We ran r²SCAN on the 21 O atoms (those within 4 Å of the defect) at an O vacancy with one H 3.9 Å away (charge -1; as H on metal; the missing O was bonded to 1 Ga and 3 Zn; the metals nearest to the vacant site are Ga at 1.6 Å, Zn at 1.6 Å, Ga at 2.0 Å, Ga at 3.2 Å and Ga at 3.3 Å) in amorphous In-Ga-Zn oxide (In:Ga:Zn = 1:3:2) (remark: not checked against measurements; a learned potential made the glass; it may ionize in a larger cell; metals trap two of the electrons, and in HSE06 such forms are almost never as stable as charge +1; without the cell's charged background, about 0.2 eV higher per unit of positive charge) and found that its average initial-state O 1s core-level binding energy shift relative to the same atoms in the defect-free structure is -0.10 eV.
We ran r²SCAN on the 12 non-hydroxyl O atoms (those within 4 Å of the defect) at interstitial H (charge +1; as a hydroxyl; nearest metals Ga at 2.5 Å, In at 2.9 Å, In at 2.9 Å, Ga at 3.0 Å and Ga at 3.2 Å) in non-crystalline In-Ga oxide of metal composition In:Ga = 1:2 (remark: not checked against measurements; a learned potential made the glass; the structure isn't a minimum in HSE06; without the cell's charged background, about 0.2 eV higher per unit of positive charge) and found that its average initial-state O 1s core-level binding energy shift relative to the same atoms in the defect-free structure is 0.01 eV.
When the 108 O atoms in non-crystalline In-Ga oxide of metal composition In:Ga = 1:5 (defect-free, melt-quenched sample 3) is calculated with r²SCAN (remark: not checked against measurements; a learned potential made the glass), the average initial-state O 1s binding energy shift of the 3 atoms coordinated by 2 Ga, relative to the average over all O atoms is -0.97 eV, the average initial-state O 1s binding energy shift of the 53 atoms coordinated by 3 Ga, relative to the average over all O atoms is 0.15 eV, the average initial-state chemical shift in O 1s binding energy for the 6 atoms coordinated to 2 In and 1 Ga, with respect to the mean over all oxygen atoms is -0.27 eV, the average initial-state chemical shift in O 1s binding energy for the 3 atoms coordinated to 2 In and 2 Ga, with respect to the mean over all oxygen atoms is 0.10 eV and the average initial-state chemical shift in O 1s binding energy for the 37 atoms coordinated to 1 In and 2 Ga, with respect to the mean over all oxygen atoms is -0.09 eV.
When the 13 O atoms (those within 4 Å of the defect) at an O vacancy holding one H (charge +1; as H on metal; the missing O was bonded to 2 Ga and 2 Zn; nearest metals Ga at 1.7 Å, Ga at 2.2 Å, Zn at 2.5 Å, Zn at 2.5 Å and Zn at 2.9 Å) in amorphous Ga-Zn oxide (Ga:Zn = 2:1) is calculated with r²SCAN (remark: not checked against measurements; a learned potential made the glass; without the cell's charged background, about 0.2 eV higher per unit of positive charge), the average initial-state O 1s core-level binding energy shift relative to the same atoms in the defect-free structure is 0.25 eV.
We ran r²SCAN on the 12 O atoms (those within 4 Å of the defect) at an O vacancy (charge +2; the missing O was bonded to 2 In and 1 Ga; nearest metals Ga at 2.0 Å, In at 2.0 Å, In at 2.5 Å, In at 3.4 Å and In at 3.4 Å) in non-crystalline In-Ga oxide of metal composition In:Ga = 2:1 (remark: not checked against measurements; a learned potential made the glass; without the cell's charged background, about 0.2 eV higher per unit of positive charge) and found that its average initial-state O 1s core-level binding energy shift relative to the same atoms in the defect-free structure is 0.33 eV.
We ran r²SCAN on the 14 O atoms (those within 4 Å of the defect) at an O vacancy holding one H (charge +1; as H on metal; the missing O was bonded to 2 In and 2 Ga; nearest metals In at 2.1 Å, Ga at 2.2 Å, Ga at 2.4 Å, In at 2.5 Å and Zn at 2.9 Å) in amorphous mixed oxide of indium, gallium and zinc in the atomic proportions 2:3:1 (remark: not checked against measurements; a learned potential made the glass; without the cell's charged background, about 0.2 eV higher per unit of positive charge) and found that its average initial-state O 1s core-level binding energy shift relative to the same atoms in the defect-free structure is 0.01 eV.
When the 12 O atoms (those within 4 Å of the defect) at an O vacancy holding one H (charge +1; as H on metal; the missing O was bonded to 3 Ga; nearest metals Ga at 1.7 Å, Ga at 2.1 Å, Ga at 2.3 Å, Ga at 3.3 Å and Ga at 3.3 Å) in amorphous Ga2O3 is calculated with r²SCAN (remark: not checked against measurements; a learned potential made the glass; without the cell's charged background, about 0.2 eV higher per unit of positive charge), the average initial-state O 1s core-level binding energy shift relative to the same atoms in the defect-free structure is -0.04 eV.
We ran r²SCAN on the 20 non-hydroxyl O atoms (those within 4 Å of the defect) at an O vacancy holding two H (charge +2; as one H on metal and a hydroxyl; the missing O was bonded to 4 Zn; nearest metals Zn at 1.8 Å, Zn at 1.9 Å, Zn at 2.1 Å, Zn at 2.4 Å and Zn at 3.4 Å) in non-crystalline Ga-Zn oxide of metal composition Ga:Zn = 1:2 (remark: not checked against measurements; a learned potential made the glass; without the cell's charged background, about 0.2 eV higher per unit of positive charge) and found that its average initial-state O 1s core-level binding energy shift relative to the same atoms in the defect-free structure is 0.07 eV.